HSE06 ΔSCF on r2SCAN+rVV10 geometries gives a surface O atom (bonded to H and 2 Al, and to Zn of the adsorbate; donating 2 H bonds to O; level with the adsorbate-free surface's top heavy atom; one of 2 alike) beside intact adsorbed ZnCl2 on hydroxylated α-Al2O3(0001), with 15.3 bridging OH per nm² (coverage 0.73 per nm²) (remark: its lab check passed, but had no case like this) an O 1s core ionization energy (relative to the vacuum level of the surface with no adsorbate, calibrated using one experimental peak) of 535.93 eV and a ΔEB(O 1s) relative to the substrate line of 1.78 eV.

r2SCAN-D4//ωB97X-D3(BJ) gives gaseous [AlH3]2 (name: aluminium trihydride dimer) (remark: this method's mean absolute error is over its lab check's limit) a vertical ionization potential of 10.33 eV.

r2SCAN gives an O atom (of a hydroxyl; neighbours Zn at 1.98 Å (which has 5 O), Zn at 2.11 Å (4 O), In at 2.28 Å (5 O); H at 0.994 Å; 0.99 Å from the defect) at an O vacancy holding two H (charge +2; as one H on metal and a hydroxyl; the missing O was bonded to 2 In, 1 Ga and 1 Zn; nearest metals In at 2.1 Å, Zn at 2.2 Å, In at 2.2 Å, Ga at 2.4 Å and Ga at 3.7 Å) in amorphous multicomponent oxide with In, Ga and Zn cations in a mole ratio of 10:1:1 (remark: such values missed their lab check; a learned potential made the glass) a ¹⁷O quadrupolar coupling constant C_Q of -5.02 MHz and an electric-field-gradient (EFG) asymmetry η of 0.76.

r2SCAN predicts that a metal with a share of the trapped electrons at an O vacancy holding one H (charge -1; with two electrons trapped on metals) in gallium zinc oxide (amorphous, 1 Ga per 1 Zn) (remark: such values missed their lab check; a learned potential made the glass; most sites are probably less stable than at charge +1) has a maximum absolute ⁷¹Ga quadrupolar coupling constant C_Q among 8 sites where that atom is Ga of 29.4 MHz and a std. dev. (1σ) of abs(C_Q) for ⁷¹Ga over 8 sites where the atom is Ga of 4.7 MHz.

PBEsol gives Sr-site-substituted SrTiO₃ in the perovskite structure (3 Ba per 4 f.u.) (lowest arrangement found, (001) film at -2% biaxial strain, space group P4mm, pseudocubic axes a ≤ b) (remark: not checked against measurements; for one orientation of the dopants; the cell is polar, so this may be a frozen ferroelectric's response; omits the quantum motion that keeps real SrTiO3 non-polar; includes local shifts around the defects) a polarization P from ionic displacements and formal charges of 25.7 μC/cm².

PBEsol ΔSCF on r2SCAN geometries gives the point defect Sb_N in beta-Si₃N₄ (charge +2, on the N site with 3 Si at 1.73 Å, atom: N with 3 Si at 1.86 Å and 1 Sb at 2.33 Å, 2.3 Å from the defect) (remark: such values missed their lab check) a N 1s core-level shift relative to the same site in the perfect crystal of 2.19 eV and a N 1s core-level binding energy shift relative to the average over N sites in the perfect crystal of 1.91 eV.

harmonic transition-state theory on optB88-vdW//rev-vdW-DF2 gives the reaction AlH(CH3)* → Al(CH3)* + H* on Al/Sc-terminated Al3Sc(111) (remark: the same calculation in rev-vdW-DF2 missed its lab check on barriers; no saddle was found on the path) a log10 of the rate constant of the forward reaction in s⁻¹ at 200 °C of 9.2, a log10 of the rate constant of the forward reaction in s⁻¹ at 300 °C of 10.0, a log10 of the rate constant of the forward reaction in s⁻¹ at 400 °C of 10.6 and a log10 of the reverse rate coefficient in s⁻¹ per surface site at 300 °C, for unit coverages of the reacting species of 9.5.

r2SCAN gives a free-standing 1.18 nm thick (111) film of Mo [Im-3m] (13 atomic layers, 300 K, current along [10-1]) (remark: not checked against measurements) a ballistic-limit G/W of 7.25 G₀/nm, a ballistic Landauer conductance per cross-sectional area G/A of 0.475 ×10¹⁵ S/m², an area-normalized ballistic conductance relative to bulk of 0.413 and a (σ/τ)/(σ/τ)_bulk at equal constant τ of 0.141.